Within B2GP-PLYP-D3(BJ)//ωB97X-D3(BJ), the gas-phase dissociative ionization e⁻ + AlMe2(vinyl) → AlMe2⁺ + C2H3 + 2 e⁻ (remark: not checked against measurements) is found to have an E_th (thermochemical, 0 K) of 10.00 eV. Within B2GP-PLYP-D3(BJ)//ωB97X-D3(BJ), the gas-phase dissociative electron attachment e⁻ + Ge(NMe2) → Ge + NMe2⁻ (remark: not checked against measurements; an atom's spin-orbit lowering may be too small) is found to have an E_th (thermochemical, 0 K) of 2.81 eV. Within r²SCAN-D4//ωB97X-D3(BJ), the gas-phase dissociative electron attachment e⁻ + SnCl2(OEt) → SnCl(OEt)⁻ + Cl (remark: not checked against measurements) is found to have an E_th (thermochemical, 0 K) of 0.87 eV. Within PBE0-D3(BJ)//ωB97X-D3(BJ), the electron-attachment-induced fragmentation of vapor-phase SiH(NSi₂H₆) into Si(NSi₂H₆)⁻ and neutral H (remark: not checked against measurements) is found to have an E_th (thermochemical, 0 K) of 2.05 eV. Within r²SCAN-D4//ωB97X-D3(BJ), ion-pair dissociation of gaseous AuCl into Au⁺ and Cl⁻ by electron impact (remark: not checked against measurements) is found to have an E_th (thermochemical, 0 K) of 9.08 eV. the gas-phase dissociative electron attachment e⁻ + Hf(NMe2)3(OiPr) → Hf(NMe2)3 + OiPr⁻ was studied in PBE0-D3(BJ)//ωB97X-D3(BJ) (remark: not checked against measurements), where its E_th (thermochemical, 0 K) equals 3.54 eV. Within ωB97M-V//ωB97X-D3(BJ), the gas-phase dissociative ionization e⁻ + GeCl2(NH3) → GeCl(NH3) + Cl⁺ + 2 e⁻ (remark: not checked against measurements) is found to have an E_th (thermochemical, 0 K) of 17.17 eV. Within CCSD(T)//ωB97X-D3(BJ), the IF₆ + F⁻ channel of DEA to gaseous IF₇ (remark: not checked against measurements) is found to have an E_th (thermochemical, 0 K) of -1.40 eV. the WBr₃ + O⁻ channel of DEA to gaseous WOBr₃ was studied in r²SCAN-D4//ωB97X-D3(BJ) (remark: not checked against measurements), where its E_th (thermochemical, 0 K) equals 5.80 eV. the gas-phase ion-pair formation e⁻ + Rh(SiH3)(CO)3 → Rh(SiH3)(CO)2⁻ + CO⁺ + e⁻ was studied in ωB97M-V//ωB97X-D3(BJ) (remark: not checked against measurements), where its E_th (thermochemical, 0 K) equals 13.97 eV. the electron-attachment-induced fragmentation of vapor-phase RuClBr₂ into RuClBr⁻ and neutral Br was studied in ωB97M-V//ωB97X-D3(BJ) (remark: not checked against measurements), where its E_th (thermochemical, 0 K) equals -1.07 eV. Within B2GP-PLYP-D3(BJ)//ωB97X-D3(BJ), the gas-phase dissociative ionization e⁻ + Zr(allyl)Cl3 → ZrCl3 + allyl⁺ + 2 e⁻ (remark: not checked against measurements) is found to have an E_th (thermochemical, 0 K) of 10.82 eV. the gas-phase dissociative electron attachment e⁻ + MoO2EtCl → MoO2Et⁻ (rearranged) + Cl was studied in PBE0-D3(BJ)//ωB97X-D3(BJ) (remark: not checked against measurements), where its E_th (thermochemical, 0 K) equals 1.68 eV. Within ωB97M-V//ωB97X-D3(BJ), the gas-phase dissociative electron attachment e⁻ + Ru(CO)2(CNMe) → Ru(CO)(CNMe)⁻ + CO (CNMe: methyl isocyanide) (remark: not checked against measurements) is found to have an E_th (thermochemical, 0 K) of 1.02 eV. Within ωB97M-V//ωB97X-D3(BJ), the electron-attachment-induced fragmentation of vapor-phase GeFCl₃ into GeFCl₂⁻ and neutral Cl (remark: not checked against measurements) is found to have an E_th (thermochemical, 0 K) of -0.03 eV. the gas-phase dissociative ionization e⁻ + NEt3 → CH3CH2N(CH2)CH2CH3 + CH3⁺ + 2 e⁻ (parent molecule: triethylamine) was studied in r²SCAN-D4//ωB97X-D3(BJ), where its E_th (thermochemical, 0 K) equals 13.16 eV.